Compound & Symmetry & System & Method & Remark & Result \\
\hline
AgSnCl3 & R3c & - & r²SCAN+rVV10 & - & lowest optical phonon frequency at Γ 36 cm⁻¹; highest zone-centre vibrational frequency including the LO shift 247 cm⁻¹; average polar-mode frequency ⟨ω⟩ 89 cm⁻¹ \\
SrNi2 & P6/mmm & - & r²SCAN & - & average volume per atom 19.8 Å³ per atom \\
monoclinic K$_{2}$Ti$_{2}$O$_{5}$·2H$_{2}$O & C2/m & - & r²SCAN+rVV10 & - & net magnetization 0.00 μB per atom \\
hexagonal ReB$_{3}$ & P-6m2 & - & anisotropic Eliashberg theory in PBEsol & - & anisotropic Eliashberg T$_{c}$ 0.0 K \\
TaO(PO4) & Pna21 & start: r²SCAN & GW (G₀W₀@r²SCAN) & - & calculated band gap 5.48 eV \\
orthorhombic MoBeB & Cmcm & - & r²SCAN & - & formation energy per atom -0.22 eV atom⁻¹ \\
triclinic PbPd(CO$_{3}$)$_{2}$ & P-1 & - & r²SCAN & - & average volume per atom 13.8 Å³ per atom \\
monoclinic CaNbO$_{2}$N & Cc & - & r²SCAN+rVV10 & - & density ρ 4.76 g cm⁻³; formation energy with respect to competing phases 12 meV atom⁻¹; cohesive energy per atom 6.49 eV atom⁻¹ \\
tetragonal HoCuAgIn & P4/nmm & - & r²SCAN & - & formation energy per atom -0.39 eV atom⁻¹ \\
cubic LiBaAlF$_{6}$ & F-43m & - & r²SCAN & - & formation energy per atom -3.84 eV atom⁻¹ \\
cubic K$_{2}$RhInH$_{6}$ & Fm-3m & - & r²SCAN & - & calculated band gap 0.55 eV \\
Zr6RhBi2 & P-62m & - & r²SCAN & - & average volume per atom 22.6 Å³ per atom \\
tetragonal Lu$_{7}$Y$_{2}$Pd$_{5}$Cu$_{2}$ & P4mm & - & r²SCAN & the magnetic order is undecided & max. atomic moment 0.19 Bohr magnetons; J$_{s}$ 0.02 T; Fermi-level spin polarization magnitude 6 %; ferromagnetic stabilization energy relative to the lowest competing magnetic order -2 meV per magnetic atom \\
tetragonal RbZnP & P4/nmm & - & r²SCAN & - & electronic contribution to the dielectric constant from r2SCAN 7.25 \\
cubic LiBa$_{2}$TcO$_{6}$ & Fm-3m & - & r²SCAN & - & high-frequency relative permittivity 4.91; minimum optical vibrational frequency 114 cm⁻¹; highest zone-centre vibrational frequency including the LO shift 763 cm⁻¹; frequency of Li vibrating in phase with its periodic images 302 cm⁻¹ \\
Ba7Mg & P4/mmm & - & r²SCAN & - & average volume per atom 61.4 Å³ per atom \\